CHICO* + O* -> CICO* + OH* on Ru (0001) was studied in optB88-vdW//rev-vdW-DF2 (remark: not checked against measurements), where its reaction energy for separately adsorbed reactants and products equals 4.00 eV. Within HSE06-D3(BJ)//r2SCAN+rVV10, the etch reaction NiCl2(s) + 2 H2(g) → NiH2(g) + 2 HCl(g) of bulk NiCl2 in R-3m (remark: only r2SCAN+rVV10 has a lab check's verdict; another spin state is close in energy) is found to have an overall reaction energy, normalised to the number of atoms removed of 5.43 eV. A C atom (bonded to 3 H and C; one of 2 alike) of intact adsorbed AlMe2(OiPr) on a-HfO2 functionalized with OH at 6.7 groups/nm² (surface coverage 0.84 nm⁻²) was studied in r2SCAN ΔSCF on r2SCAN+rVV10 geometries (remark: not checked against measurements; one small patch, and a learned potential made the glass), where its C 1s core-level shift with respect to C bound to 3 H and one C in gas-phase dimethylaluminum isopropoxide (DMAI) equals -1.07 eV, its initial-state part of the C 1s shift (relative to C bonded to 3 H and C in gaseous AlMe2(OiPr)) equals 0.16 eV and its final-state (screening) part of the C 1s shift (relative to C bonded to 3 H and C in gaseous AlMe2(OiPr)) equals -1.23 eV. the dissociation of adsorbed MoN into adsorbed Mo and N on Mo(110) was studied in harmonic transition-state theory on rev-vdW-DF2 (remark: this method missed its lab check on barriers), where its log10 k_fwd (s⁻¹) at 200 °C equals 7.6, its log10 k_fwd (s⁻¹) at 300 °C equals 8.5, its log10 k_fwd (s⁻¹) at 400 °C equals 9.2 and its 300 °C reverse rate constant per site at unit coverages, log10(k/s⁻¹) equals 8.6. Within DFT (r2SCAN), Bi-substituted polar orthorhombic Hf0.5Zr0.5O2 with Bi on 12.5% of cation sites and 3.12% of the O sites vacant to compensate it (fully relaxed (zero stress), one Hf14Zr14Bi4O62 SQS realization, single ferroelectric domain, Voigt axes 1 ∥ long lattice vector and 3 ∥ P counted from fluorite) (remark: not checked against measurements) is found to have a stiffness tensor element c44 of 78 GPa, a stiffness tensor element c55 of 46 GPa and a stiffness tensor element c66 of 93 GPa. SiMe3(NMe2) adsorbed on bare rutile SnO2(110) (molecularly adsorbed at 0.78 per nm²) was studied in RPBE-D3//r2SCAN+rVV10 (remark: not checked against measurements; depends on the slab's thickness; at best metastable, as a reacted form is lower in r2SCAN+rVV10), where its adsorption energy (negative if bound) equals -1.25 eV. the CH3N* → CH2N* + H* step on the Si-terminated RhSi(011) slab (MnP prototype, axes b < a < c) was studied in harmonic transition-state theory on RPBE//rev-vdW-DF2, where its log10 k_fwd (s⁻¹) at 200 °C equals 8.7, its log10 k_fwd (s⁻¹) at 300 °C equals 9.3, its log10 k_fwd (s⁻¹) at 400 °C equals 9.8 and its 300 °C reverse rate constant per site at unit coverages, log10(k/s⁻¹) equals 5.3. a vacuum-separated Hf0.5Zr0.5O2 (-111) slab containing 5 cation layers and constructed from the monoclinic structure (space group P21/c) (ordering: alternating Hf/Zr planes, biaxial strain: -3%, adsorbates: none) was studied in one-shot HSE06 on r2SCAN+rVV10 orbitals and geometries (remark: this method missed its lab check; the k-mesh can miss a band edge), where its ionization energy (IE) from the bulk VBM to the higher of the two faces' vacuum levels equals 8.32 eV and its depth of the bulk valence band maximum below the lower of the two surface vacuum levels equals 8.24 eV. Within rev-vdW-DF2 on r2SCAN+rVV10 geometries, the reaction Si-Si + H2 → Si-H + H-Si of one molecule with one Si-Si bond in hydrogenated amorphous SiC with 42 atomic percent hydrogen (simulated as Si40C44H60) (cleaving one typical 2.41 Å bond, attacked Si center with 3 C and 1 Si ligands, leaving Si with 3 C and 1 Si, angles to the bond at the leaving atom 100°, 104° and 118°) (remark: barely checked against measurements; the glass is a bond-switching model; other bonds change too; probably about 0.2 eV too low, to judge by coupled cluster on molecules; the highest of 4 saddles; the search may have missed a lower form) is found to have a transition state energy ETS (referenced to the free gas and pristine glass) of 3.92 eV. Within DFT (r2SCAN), a vacancy of Si next to a vacancy of Si in 4H-SiC in P63mc (on the hexagonal site of Si and the hexagonal site of Si, net spin 6 μB at charge -2 and 5 μB at charge -3, in a metastable form at charge -2) (remark: the same atoms are lower as another defect; the spin is unsure; the pair isn't bound at some charges; such energies were too low in their lab check) is found to have a vertical transition energy for radiative electron capture, initial charge state -2 of 0.72 eV, a vertical optical transition energy for electron ionization at q = -3 of 1.15 eV, a vertical emission energy for recombination of a valence band hole with the defect in charge state -3 of 1.46 eV and a Franck-Condon photoionization energy for hole release from charge -2 of 1.89 eV. Co on In's site in bixbyite In2O3 in Ia-3 (charge 0, spin 2, on the In site with 6 O at a mean 2.18 Å, about S6 symmetry, nucleus: O with 1 Co at 2.06 Å and 3 In at 2.16 to 2.23 Å, 2.06 Å from the atom with the most spin, mean of 6 alike) was studied in hybrid DFT (HSE06) (remark: the sign means little, as η is near 1), where its electric quadrupole interaction constant eQV_zz/h of O-17 equals 1.68 MHz and its η equals 0.92. Within PBE0-D3(BJ) on r2SCAN+rVV10 geometries, the reaction Si-O + NH3 → Si-NH2 + H-O of one molecule with one Si-O bond in low-k organosilicate glass (SiCOH) with a 1:1 CH3:Si ratio (Si22C22O33H66 supercell) (single site chosen for a low-energy transition state: bond length 1.63 Å, Si under attack with 3 O and 1 C neighbors, departing O with 2 Si neighbors and a bond angle of 140°) (remark: the same calculation in r2SCAN+rVV10 missed its lab check on reaction energies; the glass is a bond-switching model) is found to have an overall reaction energy from the free gas molecule and guest-free glass to the product (negative if downhill) of 0.30 eV. Within DFT (r2SCAN), the CsCl-type RuAl (-1 1 0)/(0 0 -1) asymmetric tilt GB (θ = 90.0° about [110]) (remark: without spin, though a magnetic state lies lower) is found to have a r_max of the interstitial voids (to the nearest nucleus) of 2.15 Å. the MoOClI + O⁺ + 2e⁻ channel in the electron ionization of gas-phase MoO2ClI was studied in CCSD(T)//ωB97X-D3(BJ) (remark: not checked against measurements; a large triples correction), where its thermodynamic energy threshold E_thr at 0 K equals 19.65 eV. The reaction Hf(NMe2)4 → Hf(NMe2)3* + NMe2* (Hf(NMe2)4 = tetrakis(dimethylamido)hafnium) at a full inhibitor layer of acetic acid (bound by AcOH + OH* → C2H3O2* + H2O; 4.1 per nm²) on amorphous MoO3 slab with a surface OH density of 4.1 per nm², modeling the native oxide on molybdenum (1.46 nm² supercell) was studied in optB88-vdW//r2SCAN+rVV10 (remark: not checked against measurements; a lower path may exist; a structure isn't fully relaxed; from a constrained structure, not a true saddle; one patch of a glass that a learned potential made; other bonds change too; the reference layer relaxed to a lower form), where its transition-state energy relative to the separated reactants equals -1.19 eV and its change in transition-state energy due to the inhibitor (inhibited − uninhibited, most favorable site on each) equals 0.18 eV. a pair of neutral Cd and Lu atoms in vacuum (head-on impact, CM-frame energies, lowest electronic state obtained) was studied in scalar-relativistic PBE0 (remark: not checked against measurements), where its distance of closest approach at 1000 eV equals 0.723 Å and its distance of closest approach at 3000 eV equals 0.533 Å.